DFT results

## CsLaO2 (No. 164)
r2SCAN+rVV10 results
density: 5.80 g/cm³
energy above competing phases: 99 meV/atom
cohesive energy: 5.45 eV/atom

## BaAl2Si2 (No. 129)
r2SCAN results
density: 3.73 g/cm³
cohesive energy: 3.97 eV/atom
states at Fermi level: 0.35 per eV per atom

## Bi3Mn2Sb3O14 (No. 166)
r2SCAN+U results
density: 7.68 g/cm³
energy above competing phases: -9 meV/atom

## ThGeOTe2 (No. 129)
r2SCAN+rVV10 results
density: 7.81 g/cm³
energy above competing phases: 38 meV/atom
cohesive energy: 5.40 eV/atom
states at Fermi level: 0.07 per eV per atom